F on O's site in amorphous InGaZnO4 (cooled at 270 K/ps) (at an O site originally bonded to Ga at 1.88 Å, In at 2.18 Å, Ga at 2.22 Å, In at 2.30 Å) was studied in DD-PBE0 (remark: a learned potential made the glass; not checked against measurements; one site in one model; may include the glass's own relaxation; includes a lasting rearrangement of the glass), where its trap depth E_c − E_t (1-/1+) equals 0.40 eV.